DFT results

YPtGe (Pnma) (r2SCAN structure, axes b < a < c) was studied in LAK + Boltzmann transport with a constant relaxation time (remark: the same calculation in r2SCAN missed its lab check on Hall coefficients for a constant mean free path; a component's sign depends on the scattering that is assumed; so anisotropic that a polycrystal's value can lie far from the mean), where its low-field Hall coefficient R$_{0}$ for H ∥ a at T = 295 K equals 7.91 ×10⁻¹⁰ m³/C, its ordinary Hall coefficient for B ∥ b and ω$_{cτ}$ ≪ 1 at 295 K (R$_{H}$ < 0 for electrons) equals 1.29 ×10⁻¹⁰ m³/C, its R$_{H}$ (ordinary, B → 0, B ∥ c, T = 295 K, negative if electron-like) equals 4.13 ×10⁻¹⁰ m³/C and its direction-averaged ordinary low-field Hall coefficient R$_{H}$ at 295 K (negative for electrons) equals 4.44 ×10⁻¹⁰ m³/C.

hexagonal Ni$_{2}$SbTe$_{2}$ (P6$_{3}$/mmc, #194) (r2SCAN-relaxed structure) was studied in LAK + Boltzmann transport with a constant mean free path (remark: the same calculation in r2SCAN missed its lab check; without dispersion, so weakly bound layers or chains may lie too far apart; a component's sign depends on the scattering that is assumed; so anisotropic that a polycrystal's value can lie far from the mean), where its low-field Hall coefficient R$_{0}$ for H ∥ a at T = 295 K equals 4.44 ×10⁻¹⁰ m³/C, its R$_{H}$ (ordinary, B → 0, B ∥ c, T = 295 K, negative if electron-like) equals 7.35 ×10⁻¹⁰ m³/C and its direction-averaged ordinary low-field Hall coefficient R$_{H}$ at 295 K (negative for electrons) equals 5.41 ×10⁻¹⁰ m³/C.

Within LAK + Boltzmann transport with a constant mean free path, L12 PtCu$_{3}$ (r2SCAN-relaxed structure) (remark: the same calculation in r2SCAN missed its lab check; the mean Hall coefficient's sign depends on the scattering that is assumed) is found to have an ordinary Hall effect (OHE) coefficient at 295 K (weak field, negative for electrons) of 0.563 ×10⁻¹⁰ m³/C.

hexagonal Zr$_{5}$Sb$_{3}$As (P6$_{3}$/mcm, #193) (r2SCAN-relaxed structure) was studied in r²SCAN + Boltzmann transport with a constant relaxation time (remark: this method missed its lab check on Hall coefficients for a constant mean free path; a component's sign depends on the scattering that is assumed), where its low-field Hall coefficient R$_{0}$ for H ∥ a at T = 295 K equals -6.85 ×10⁻¹⁰ m³/C, its R$_{H}$ (ordinary, B → 0, B ∥ c, T = 295 K, negative if electron-like) equals -1.40 ×10⁻¹⁰ m³/C and its direction-averaged ordinary low-field Hall coefficient R$_{H}$ at 295 K (negative for electrons) equals -5.03 ×10⁻¹⁰ m³/C.

Within LAK + Boltzmann transport with a constant mean free path, cubic PtSbSe (P2$_{1}$3, #198) (r2SCAN-relaxed structure) (remark: the same calculation in r2SCAN missed its lab check; the mean Hall coefficient's sign depends on the scattering that is assumed) is found to have an ordinary Hall effect (OHE) coefficient at 295 K (weak field, negative for electrons) of 2.19 ×10⁻¹⁰ m³/C.

tetragonal MoBe$_{12}$ (I4/mmm, #139) (r2SCAN-relaxed structure) was studied in r²SCAN + SOC + Boltzmann transport with a constant mean free path (remark: the same calculation in r2SCAN missed its lab check; the mean Hall coefficient's sign depends on the scattering that is assumed), where its low-field Hall coefficient R$_{0}$ for H ∥ a at T = 295 K equals -1.03 ×10⁻¹⁰ m³/C, its R$_{H}$ (ordinary, B → 0, B ∥ c, T = 295 K, negative if electron-like) equals 0.846 ×10⁻¹⁰ m³/C and its direction-averaged ordinary low-field Hall coefficient R$_{H}$ at 295 K (negative for electrons) equals -0.408 ×10⁻¹⁰ m³/C.

orthorhombic osmium diboride (Pmmn, #59) (r2SCAN-relaxed structure, a < c < b) was studied in r²SCAN + Boltzmann transport with a constant mean free path (remark: this method missed its lab check; the mean Hall coefficient's sign depends on the scattering that is assumed; the bands' parts of the mean Hall coefficient nearly cancel, so unequal scattering could change even its sign), where its low-field Hall coefficient R$_{0}$ for H ∥ a at T = 295 K equals -0.501 ×10⁻¹⁰ m³/C, its ordinary Hall coefficient for B ∥ b and ω$_{cτ}$ ≪ 1 at 295 K (R$_{H}$ < 0 for electrons) equals -3.07 ×10⁻¹⁰ m³/C, its R$_{H}$ (ordinary, B → 0, B ∥ c, T = 295 K, negative if electron-like) equals 2.26 ×10⁻¹⁰ m³/C and its direction-averaged ordinary low-field Hall coefficient R$_{H}$ at 295 K (negative for electrons) equals -0.436 ×10⁻¹⁰ m³/C.

tetragonal PtTl$_{2}$ (I4/mcm, #140) (r2SCAN-relaxed structure) was studied in r²SCAN + SOC + Boltzmann transport with a constant relaxation time (remark: the same calculation in r2SCAN missed its lab check on Hall coefficients for a constant mean free path; a component's sign depends on the scattering that is assumed), where its low-field Hall coefficient R$_{0}$ for H ∥ a at T = 295 K equals 2.92 ×10⁻¹⁰ m³/C, its R$_{H}$ (ordinary, B → 0, B ∥ c, T = 295 K, negative if electron-like) equals -1.31 ×10⁻¹⁰ m³/C and its direction-averaged ordinary low-field Hall coefficient R$_{H}$ at 295 K (negative for electrons) equals 1.51 ×10⁻¹⁰ m³/C.

Within r²SCAN + SOC + Boltzmann transport with a constant relaxation time, orthorhombic K$_{6}$ZnBi$_{5}$ (Pmmn, #59) (r2SCAN-relaxed structure, a < c < b) (remark: the same calculation in r2SCAN missed its lab check on Hall coefficients for a constant mean free path; without dispersion, so weakly bound layers or chains may lie too far apart; its Fermi surface is small, so slight doping could change this greatly; the mean Hall coefficient's sign depends on the scattering that is assumed; so anisotropic that a polycrystal's value can lie far from the mean; numerically unsure, as it hardly conducts in one direction) is found to have a low-field Hall coefficient R$_{0}$ for H ∥ a at T = 295 K of 372 ×10⁻¹⁰ m³/C, an ordinary Hall coefficient for B ∥ b and ω$_{cτ}$ ≪ 1 at 295 K (R$_{H}$ < 0 for electrons) of -7.87 ×10⁻¹⁰ m³/C, a R$_{H}$ (ordinary, B → 0, B ∥ c, T = 295 K, negative if electron-like) of 25.0 ×10⁻¹⁰ m³/C and a direction-averaged ordinary low-field Hall coefficient R$_{H}$ at 295 K (negative for electrons) of 130 ×10⁻¹⁰ m³/C.

Within r²SCAN + Boltzmann transport with a constant mean free path, Re2N (P63/mmc) (r2SCAN structure) (remark: this method missed its lab check) is found to have a low-field Hall coefficient R$_{0}$ for H ∥ a at T = 295 K of -1.31 ×10⁻¹⁰ m³/C, a R$_{H}$ (ordinary, B → 0, B ∥ c, T = 295 K, negative if electron-like) of -2.11 ×10⁻¹⁰ m³/C and a direction-averaged ordinary low-field Hall coefficient R$_{H}$ at 295 K (negative for electrons) of -1.58 ×10⁻¹⁰ m³/C.

tetragonal Pt$_{5}$AgP (P4/mmm, #123) (r2SCAN-relaxed structure) was studied in r²SCAN + SOC + Boltzmann transport with a constant relaxation time (remark: the same calculation in r2SCAN missed its lab check on Hall coefficients for a constant mean free path; the lattice has imaginary phonons at 295 K in one or more functionals; the mean Hall coefficient's sign depends on the scattering that is assumed), where its low-field Hall coefficient R$_{0}$ for H ∥ a at T = 295 K equals -0.381 ×10⁻¹⁰ m³/C, its R$_{H}$ (ordinary, B → 0, B ∥ c, T = 295 K, negative if electron-like) equals -1.56 ×10⁻¹⁰ m³/C and its direction-averaged ordinary low-field Hall coefficient R$_{H}$ at 295 K (negative for electrons) equals -0.774 ×10⁻¹⁰ m³/C.

IrTe2 (C2) (r2SCAN structure, axes b < a < c) was studied in r²SCAN + Boltzmann transport with a constant relaxation time (remark: this method missed its lab check on Hall coefficients for a constant mean free path; without dispersion, so weakly bound layers or chains may lie too far apart; the mean Hall coefficient's sign depends on the scattering that is assumed; so anisotropic that a polycrystal's value can lie far from the mean), where its direction-averaged ordinary low-field Hall coefficient R$_{H}$ at 295 K (negative for electrons) equals -6.14 ×10⁻¹⁰ m³/C.

Within r²SCAN + SOC + Boltzmann transport with a constant relaxation time, theta-CuGa2 (P4/mmm) (r2SCAN structure) (remark: the same calculation in r2SCAN missed its lab check on Hall coefficients for a constant mean free path; a component's sign depends on the scattering that is assumed) is found to have a low-field Hall coefficient R$_{0}$ for H ∥ a at T = 295 K of -0.529 ×10⁻¹⁰ m³/C, a R$_{H}$ (ordinary, B → 0, B ∥ c, T = 295 K, negative if electron-like) of 0.156 ×10⁻¹⁰ m³/C and a direction-averaged ordinary low-field Hall coefficient R$_{H}$ at 295 K (negative for electrons) of -0.301 ×10⁻¹⁰ m³/C.

YAl2Si2 (P-3m1) (r2SCAN structure) was studied in HSE06 + Boltzmann transport with a constant relaxation time (remark: the same calculation in r2SCAN missed its lab check on Hall coefficients for a constant mean free path; so anisotropic that a polycrystal's value can lie far from the mean), where its low-field Hall coefficient R$_{0}$ for H ∥ a at T = 295 K equals -2.20 ×10⁻¹⁰ m³/C, its R$_{H}$ (ordinary, B → 0, B ∥ c, T = 295 K, negative if electron-like) equals -2.24 ×10⁻¹⁰ m³/C and its direction-averaged ordinary low-field Hall coefficient R$_{H}$ at 295 K (negative for electrons) equals -2.21 ×10⁻¹⁰ m³/C.

tetragonal Ca$_{7}$Ni$_{4}$Sn$_{13}$ (P4/m, #83) (r2SCAN-relaxed structure) was studied in PBEsol + Boltzmann transport with a constant mean free path (remark: the same calculation in r2SCAN missed its lab check; so anisotropic that a polycrystal's value can lie far from the mean), where its low-field Hall coefficient R$_{0}$ for H ∥ a at T = 295 K equals 2.13 ×10⁻¹⁰ m³/C, its R$_{H}$ (ordinary, B → 0, B ∥ c, T = 295 K, negative if electron-like) equals 16.0 ×10⁻¹⁰ m³/C and its direction-averaged ordinary low-field Hall coefficient R$_{H}$ at 295 K (negative for electrons) equals 6.74 ×10⁻¹⁰ m³/C.

SrRh6As4 (P-6m2) (r2SCAN structure) was studied in HSE06 + Boltzmann transport with a constant mean free path (remark: the same calculation in r2SCAN missed its lab check; a component's sign depends on the scattering that is assumed), where its low-field Hall coefficient R$_{0}$ for H ∥ a at T = 295 K equals -1.27 ×10⁻¹⁰ m³/C, its R$_{H}$ (ordinary, B → 0, B ∥ c, T = 295 K, negative if electron-like) equals 1.03 ×10⁻¹⁰ m³/C and its direction-averaged ordinary low-field Hall coefficient R$_{H}$ at 295 K (negative for electrons) equals -0.506 ×10⁻¹⁰ m³/C.